| crystal | space group | case | expt. | functional | remark | net spin moment [μB/atom] |
|---|---|---|---|---|---|---|
| CoPt2Ni9 | P-3m1 | +1% biaxial strain in the (0001) plane, other dimensions held | - | DFT-r2SCAN | - | 0.82 |
| Ba1 Ge1 Ir1 O6 | P312, #149 | -1% biaxial strain parallel to (0001) | - | N12 | - | 0.29 |
| Co9 Cu1 Ta1 W1 | R3m, #160 | - | - | DFT-HSE06 | - | 0.94 |
| Pt5NiP | P4/mmm | - | - | SOGGA11 | - | 0.00 |
| Co1 Hf1 Si2 Ti1 | I-4m2, #119 | - | - | PBEsol+SOC | - | 0.21 |
| BaYb2NiO5 | Immm | +0.75% uniaxial strain along [001] | - | DFT-PBEsol | 4f moments left out | 0.12 |
| Ni2 Np1 Si2 | I4/mmm, #139 | - | - | DFT-HSE06 | not the ground state | 0.73 |
| Cr1 Zn1 | P4/nmm, #129 | parallel spin alignment | - | DFT-r2SCAN | - | 0.00 |
| RuCoAl2 | P4/mmm | on the lattice of FeCoAl2 | - | DFT-PBEsol | - | 0.00 |
| In4 Mn2 Sc1 | I4/mmm, #139 | - | - | r2SCAN+rVV10 | - | 0.99 |
| LaFeO3 | R-3c | - | LaFeO3 (orthorhombic perovskite, Pnma): saturation moment per atom = 0.0088 μB (single crystal, in a saturating field, weak ferromagnetic moment of canted antiferromagnet) | DFT-r2SCAN | - | 0.80 |
| Co4 Ga1 Mn3 | P4/mmm, #123 | - | - | PBEsol+SOC | - | 1.51 |
| Mo2 O6 Ti1 V1 | R3, #146 | uniaxial [0001] strain of +2%, laterally clamped | - | DFT-r2SCAN | doubtful: a control may not isolate what it is meant to, or may not be quite as described | 0.10 |
| Se7 Sr3 V2 | I4/mmm, #139 | - | - | DFT-HSE06 | - | 0.19 |
| Co1 I1 O6 Rb1 | P312, #149 | - | - | TM | - | 0.11 |
| Mn2 S1 Te1 | I-42d, #122 | - | - | DFT-HSE06 | not the ground state | 2.50 |
| Mn1 O8 V3 Zn2 | R-3m, #166 | +1.5% biaxial strain in (0001), no Poisson relaxation | - | DFT-PBEsol | - | 0.71 |
| S8 Sn2 Ti1 V1 | P2/m, #10 | - | - | MS-PBEl | - | 0.08 |
| IrCo3Ag3Cu | P-4m2 | - | - | DFT (LDA) | - | 0.72 |
| Co2 Fe3 Mn1 | Pm, #6 | - | - | DFT-r2SCAN | - | 2.55 |
| Ce2S2Te | I4/mmm | - | - | DFT-PBEsol | - | 0.40 |
| Cr1 I6 Mn2 | C2/m, #12 | - | - | HSE03 | - | 1.56 |
| Pd5 Te1 V1 | P4/mmm, #123 | uniaxial [001] strain of +1.5%, laterally clamped | - | DFT-HSE06 | - | 0.00 |
| Mn1 N1 | I4/mmm, #139 | -1% biaxial strain parallel to (001) | - | DFT-r2SCAN | - | 0.00 |